Calculated properties

Bi<sub>2</sub>Te<sub>2</sub>Se/platinum dioxide bilayer was studied in r²SCAN+rVV10 with HSE06 band edges (remark: this method failed a lab check: barrier for holes), where its hole barrier from the lower sheet into the upper equals -2.255 eV.
HfNCl on In2Se3-tet was studied in r²SCAN+rVV10 with HSE06 band edges (remark: this method failed a lab check: barrier for holes), where its hole barrier from the lower sheet into the upper equals 1.991 eV.
Within r²SCAN+rVV10 with HSE06 band edges, platinum ditelluride/WTeS bilayer (remark: this method failed a lab check: barrier for holes) is found to have a hole barrier from the lower sheet into the upper of -1.355 eV.
hafnium disulfide/WSi<sub>2</sub>N<sub>4</sub> bilayer was studied in r²SCAN+rVV10 with HSE06 band edges (remark: this method failed a lab check: barrier for holes), where its hole barrier from the lower sheet into the upper equals 1.224 eV.
bismuth triiodide/In2Se3-tet bilayer was studied in r²SCAN+rVV10 with HSE06 band edges (remark: this method failed a lab check: barrier for holes), where its hole barrier from the lower sheet into the upper equals 1.310 eV.
HgI2 on GeBi2Te4 was studied in r²SCAN+rVV10 with HSE06 band edges (remark: this method failed a lab check: barrier for holes), where its hole barrier from the lower sheet into the upper equals 1.068 eV.
PtS2 on PtSSe was studied in r²SCAN+rVV10 with HSE06 band edges (remark: this method failed a lab check: barrier for holes), where its hole barrier from the lower sheet into the upper equals 0.799 eV.
Within r²SCAN+rVV10 with HSE06 band edges, palladium diselenide/PtSSe bilayer (remark: this method failed a lab check: barrier for holes) is found to have a hole barrier from the lower sheet into the upper of -0.034 eV.